Ta2O5 (C2/m), neutral Ta vacancy, 28-atom cell / PBEsol / total magnetization of the cell 5 μ_B / largest on-site spin moment 1.380 μ_B
ZnSe (zinc selenide) (I4̄m2), neutral H interstitial defect (Hᵢ), (001) biaxial strain ε = +1.2%, 32-atom cell, Se-rich limit / WC (remark: doubtful: it includes the strain energy of another functional's geometry) / E_f 2.05 eV
CaLi₂SiO₄ (I4̄2m), (100) surface plane, 10.1 Å thick film / LDA (remark: doubtful: it includes the strain energy of another functional's geometry) / γ_surf 1.36 J/m2
rhombohedral Bi2Se3 (R-3m), sheet, 2 layers / rSCAN / conduction band minimum below the vacuum level 5.09 eV
Sn2SSe (R-3m) / optB86b-vdW / calculated band gap 0.00 eV
Zn₅S₃SeTe (Imm2), (100) surface plane, 3.9 Å thick film / PBEsol / conduction band minimum below the vacuum level 3.30 eV
Hf₂Ti₂NbN₅ (hafnium titanium niobium nitride) (Imm2), (010) surface plane, 8.8 Å thick film / PBEsol / electron work function 2.68 eV
CaMgTe₂ (calcium magnesium telluride) (P3m1) / LAK / me* 0.24 m_0
In₅GaTe₆ (indium gallium telluride), ultrathin sheet / SCAN / conduction band minimum below the vacuum level 3.78 eV
PbZnS₂ (lead zinc sulfide) (P6₃mc), Ga atom occupying a Pb lattice site (Ga(Pb)), 1-in-8 replacement / SevenNet-l3i5 (machine-learned potential) (remark: doubtful: it includes the strain energy of another functional's geometry) / substitution energy E_sub -0.31 eV
Mo₃TaCN₃ (P3m1) / PET-OMat-S (machine-learned potential) / elastic stiffness constant C44 221.4 GPa
WMoS₄ (tungsten molybdenum sulfide) (R3m), P atom occupying a S lattice site (P(S)) (site 4 of 4), 1-in-16 replacement / PBE+D3(BJ) / substitution energy E_sub 1.68 eV